Simulation summary

r²SCAN predicts that CaB3O5(OH) (space group Pna21, #33) has a maximum Pockels coefficient r_max of 1.42 pm/V, a maximum n³r of 6.17 pm/V and a maximum electro-optic figure of merit n³r/ε (ε along the field) of 0.88 pm/V.

r2SCAN and r2SCAN+rVV10 gives defect chalcopyrite CdGa2Se4 (space group I-4) a maximum Pockels coefficient r_max of 4.32 pm/V, a maximum n³r of 73.7 pm/V and a maximum electro-optic figure of merit n³r/ε (ε along the field) of 7.54 pm/V.

r²SCAN predicts that langasite-type Sr3Al3TaSi2O14 has a maximum Pockels coefficient r_max of 0.71 pm/V, a maximum n³r of 3.70 pm/V and a maximum electro-optic figure of merit n³r/ε (ε along the field) of 0.37 pm/V.

r2SCAN and r2SCAN+rVV10 gives Al4(P2S6)3 (space group C2, #5) a maximum Pockels coefficient r_max of 0.73 pm/V, a maximum n³r of 12.0 pm/V and a maximum electro-optic figure of merit n³r/ε (ε along the field) of 1.13 pm/V.

r²SCAN predicts that Mg2InNbO6 (space group R3) has a maximum Pockels coefficient r_max of 7.67 pm/V, a maximum n³r of 63.6 pm/V and a maximum electro-optic figure of merit n³r/ε (ε along the field) of 3.28 pm/V.

r²SCAN gives BBO (space group R3c, #161) a maximum Pockels coefficient r_max of 2.98 pm/V, a maximum n³r of 14.1 pm/V and a maximum electro-optic figure of merit n³r/ε (ε along the field) of 1.95 pm/V.

r2SCAN and r2SCAN+rVV10 predicts that RhSeF (space group P3m1, #156) has a maximum Pockels coefficient r_max of 7.04 pm/V, a maximum n³r of 221 pm/V and a maximum electro-optic figure of merit n³r/ε (ε along the field) of 20.0 pm/V.

r2SCAN and r2SCAN+rVV10 predicts that ordered Mg0.125Cd0.875Te (space group F-43m, #216) has a maximum Pockels coefficient r_max of 5.86 pm/V, a maximum n³r of 110 pm/V, a maximum electro-optic figure of merit n³r/ε (ε along the field) of 11.1 pm/V and a refractive index of 2.66.